Simulation summary

[PBEsol] Ag3SO4F (space group P-43m), at 8 GPa: theoretical bandgap = 0.53 eV
[r2SCAN+D3(BJ)] Bi4SOSe2Cl4 (space group Cm), +3% uniaxial strain along [001]: lowest zone-center optical phonon frequency (negative if imaginary) = -32.47 cm^-1
[HSE12s] Ni2SnIn (space group P4/mmm): Θ_D (elastic) = 284.0 K
[PBEsol] TaPt5 (space group Cmmm), at 2 GPa: theoretical bandgap = 0.00 eV
[PBEsol] MgCdSn2P4 (space group I-4) (remark: without LO-TO splitting): maximum zone-center phonon frequency (no LO-TO splitting) = 361 cm^-1
[MACE-MPA-0 (machine-learned potential)] WPt (space group Amm2): mean atomic volume = 15.5 A^3/atom
[PBEsol] Zn5S3SeTe (space group Imm2): mean atomic volume = 21.4 A^3/atom
[MACE-MPA-0 (machine-learned potential)] Pb4SSeTe2 (space group R3m): K_0 = 41 GPa